crystal	space group	functional	heat of formation [eV/atom]	observed
AgMo₂AsS₃	No. 6	r2SCAN+rVV10	-0.60	-
FeS	No. 129	GGA-PBEsol	-0.59	FeS (phase not stated): formation enthalpy = -22.8 kcal/mol (298 K)
CuHgO₂	No. 12	HSE	-0.47	-
MgFeGa	No. 57	r²SCAN	-0.13	-
CrRhSn2	R-3m	r²SCAN	-0.27	-
Mn2WO6	P321	r2SCAN+U	-2.06	-
Y3MoN5	P21/m	r²SCAN	-1.48	-
ZnZrN	No. 57	r²SCAN	-1.25	-
Y₂RuO₅	No. 15	r²SCAN	-2.77	-
MnGeTeO6	P42nm	r2SCAN+U+rVV10	-1.61	-
GaRuO₄	No. 14	r²SCAN	-1.47	-
S	No. 205	r2SCAN+D4	0.06	S (monoclinic, P21/c): formation enthalpy = 0.3 kJ/mol (298 K, calorimetry)